Computed values

Compound	Case	Theory	Average Al–O bond length (4 bonds of the defect Al, 70-site supercell, single k-point) [Å]	Minimum F-La bond distance at the defect in the 70-site cell with one k-point [Å]
A-lanthanum oxide	Al atom occupying a La lattice site complexed with a F atom occupying an O lattice site (Al_La–F_O), charge +1, at a 6-fold site of O, Cs symmetry	PBEsol at r2SCAN's lattice	1.812	2.577